With PET-OMAD-S (machine-learned potential), we obtain for In3GaPSb2As [Pmm2, orthorhombic] a G_Hill of 23.11 GPa, a Hill-averaged Young's modulus of 60.07 GPa, a maximum zone-centre phonon frequency ω_max of the modelled cell of 301.4 cm⁻¹, an In3GaPAs3–In3GaPSb3 mixing energy (Pmm2 endmembers as reference) of 19.38 meV/atom, an isotropic Poisson ratio (VRH) of 0.299 and an empirically estimated Vickers hardness of 3.490 GPa. With DFT (PBEsol), we obtain for the (001) facet of B20 PtGa (9.9 Å thick layer) a work function φ of 4.70 eV.